Calculated properties

Formula  System  Functional  Remark  Gallium-69 hyperfine parameter along the principal axis of weakest coupling [MHz]  Gallium-69 hyperfine parameter along the principal axis of second-strongest coupling [MHz]  ⁶⁹Ga A-tensor eigenvalue of largest magnitude [MHz]
monoclinic Ga$_2$O$_3$  defect pair of substitutional sulfur on the oxygen site and substitutional lithium on the gallium site, charge -1, spin 1/2, on the Ga site with 4 O at a mean 1.84 Å and the O site with 3 Ga at a mean 1.91 Å, about Cs symmetry, nucleus: Ga with 5 O at 1.94 to 2.13 Å and 1 S at 2.30 Å, 2.3 Å from the atom with the most spin, mean of 2 alike  hybrid DFT (HSE06)  this charge is never the stable one; the isotropic part lacks core polarization  -69.4  -69.9  -73.5
hexagonal GaN  substitutional iridium on the gallium site, charge +1, spin 1/2, about Cs symmetry, nucleus: Ga with 4 N at 1.93 to 1.99 Å, 3.19 Å from the atom with the most spin, mean of 2 alike  hybrid DFT (HSE06)  the isotropic part lacks core polarization  -10.4  -12.2  -14.0